{"formula": "CoGeNS2", "sg": "Pca21", "xc": "r²SCAN+rVV10", "net magnetization [μB/atom]": 0.0}
{"formula": "TbInZrS5", "sg": "C2/m", "xc": "r²SCAN+rVV10", "remark": "4f moments left out", "net magnetization [μB/atom]": 0.0}
{"formula": "Rb2YSbS4", "sg": "R-3m", "xc": "vdW-DF3-opt2", "net magnetization [μB/atom]": 0.0}
{"formula": "YAu3O6", "sg": "P21/c", "xc": "r2SCAN meta-GGA", "net magnetization [μB/atom]": 0.0}